B₄TaW₃(111) slab [Pmm2, No. 25] | the study of adsorption in HSE06+D4 (starting from r2SCAN's structures) (remark: on one of two sides that nearly tie) | H adsorption energy (HSE06+D4): -0.32 eV